Sr2AgAsTe (P63/mmc), neutral missing Te atom, μ_Te at the Te-rich limit
functional: r2SCAN+rVV10
E_f: 4.44 eV

U3Zr4P8 (R-3m), interstitial He
functional: DFT (r2SCAN)
binding energy of an extra helium atom to the host lattice: -0.42 eV
lattice volume expansion due to a single helium interstitial: 3.0 Å3
M_tot(host cell + one He atom) − M_tot(host cell): 0.09 Bohr magnetons